Calculated properties

Within r²SCAN, Zr2Nb2C3 (space group P4/mmm) is found to have an average volume per atom of 13.7 Å³/atom.

Cu$_2$HgSiTe$_2$Se$_2$ (space group C2) was studied in HSE06, where its calculated E$_g$ equals 0.80 eV.

Within evGW0 from r2SCAN, Ca$_2$(O$_2$)Cl$_2$ (space group C2/m) is found to have an evGW0 direct band gap of 8.00 eV.

Within r2SCAN+rVV10, Sn$_4$TeS$_3$ (space group Pm) is found to have a lattice thermal conductivity along the most conductive direction at 300 K (BTE, r2SCAN) of 2.29 W m⁻¹ K⁻¹.

CuCd$_2$GaTe$_4$ (space group I$\bar{4}$2m) was studied in r2SCAN's bands fitted to HSE06's (with spin-orbit coupling), where its electronic band gap used (HSE06 hybrid functional, spin-orbit effects included) equals 1.05 eV.

Within PBEsol, NbPSe (space group Immm) is found to have a magnetization M of 0.00 μB/atom.

a CaTiO$_3$(12$\bar{3}$2) slab (space group R$\bar{3}$c) was studied in r²SCAN, where its γ$_{surf}$ equals 1.27 J/m².

Within r2SCAN+rVV10, VTe (space group P4/nmm) is found to have a largest atomic magnetic moment of 1.74 μ_B, a volume magnetization μ$_{0M}$ of 0.00 T and an energy of the lowest non-ferromagnetic order relative to the ferromagnetic state of -114 meV per magnetic atom.

Sc$_5$TeS$_5$ (space group C2/m) was studied in the bands' velocities (r2SCAN, with PBEsol's spin-orbit correction), where its Drude plasma frequency from r2SCAN, SOC-corrected where applicable equals 3.58 eV.

Tl6TeS2 (space group P31m) was studied in vdW-DF-cx, where its magnetization M equals 0.00 μB/atom.

The (10-14) surface of MnTiO3 (space group R3c) was studied in r2SCAN+U (remark: may be polar), where its γ$_{surf}$ equals 1.73 J/m².

Na4MgIn(PO4)3 (space group R3c) was studied in HSE06, where its calculated lowest direct bandgap equals 5.74 eV, its calculated band gap including spin-orbit coupling equals 5.74 eV, its crystallographic density D$_x$ equals 3.37 g/cm3 and its ΔE vs. competing phases equals 4 meV per atom.